DFT results

We ran RPBE at r2SCAN's lattice on a vacancy of Si next to interstitial H in 4H-SiC [P63mc] (4H polytype, charge -1, C3v symmetry) (remark: the ground state's spin is unsure) and found that its bond length r(H–C) in the defect centre is 1.100 Å.